An O atom (bonded to 1 In and 2 Ga; 3.04 Å from the defect) at an O vacancy (charge 0; the missing O was bonded to 3 In; nearest metals In at 1.7 Å, In at 2.1 Å, In at 2.4 Å, Ga at 2.9 Å and Ga at 3.5 Å) in a-InGaZnO4 (cooling rate 3 K/ps) was studied in HSE06 on r2SCAN geometries (remark: such values missed their lab check; a learned potential made the glass), where its C_Q(¹⁷O) equals 2.62 MHz.

Within DFT-r2SCAN, an O atom (bonded to 3 Ga; 2.67 Å from the defect) at an O vacancy holding one H (charge -1; as H on metal; the missing O was bonded to 3 Ga; nearest metals Ga at 1.5 Å, Ga at 1.7 Å, Ga at 2.2 Å, Ga at 2.9 Å and Ga at 3.4 Å) in amorphous-phase Ga2O3 (remark: such values missed their lab check; a learned potential made the glass; metals trap two of the electrons, and in HSE06 such forms are almost never as stable as charge +1; includes a lasting rearrangement of the glass) is found to have a C_Q(¹⁷O) of 7.21 MHz and a ηQ of 0.52.

Within LAK on r2SCAN geometries, an O atom (bonded to 1 In and 3 Zn; 3.93 Å from the defect) at an O vacancy (charge 0; the missing O was bonded to 2 In and 2 Zn; nearest metals In at 1.4 Å, Zn at 2.2 Å, Zn at 2.6 Å, Zn at 2.6 Å and In at 2.7 Å) in a-InGaZnO (In:Ga:Zn = 5:1:6) (remark: such values missed their lab check; a learned potential made the glass) is found to have a C_Q(¹⁷O) of 2.20 MHz.

An O atom (bonded to 2 In and 2 Ga; 2.82 Å from the defect) at an O vacancy holding one H (charge -1; as H on metal; the missing O was bonded to 3 In and 1 Zn; nearest metals In at 2.2 Å, In at 2.2 Å, Zn at 2.3 Å, In at 2.3 Å and Ga at 3.2 Å) in a-InGaZnO (In:Ga:Zn = 4:2:3) was studied in HSE06 on r2SCAN geometries (remark: such values missed their lab check; a learned potential made the glass; it may ionize in a larger cell; metals trap two of the electrons, and in HSE06 such forms are almost never as stable as charge +1), where its C_Q(¹⁷O) equals 1.63 MHz.

Within DFT-r2SCAN, an O atom (bonded to 2 In, 1 Ga and 1 Zn; 3.05 Å from the defect) at an O vacancy (charge 0; the missing O was bonded to 1 In, 1 Ga and 2 Zn; nearest metals Ga at 1.7 Å, Zn at 1.8 Å, Zn at 1.9 Å, In at 2.6 Å and Ga at 3.3 Å) in a-InGaZnO (In:Ga:Zn = 3:1:2) (remark: such values missed their lab check; a learned potential made the glass) is found to have a C_Q(¹⁷O) of 3.49 MHz and a ηQ of 0.88.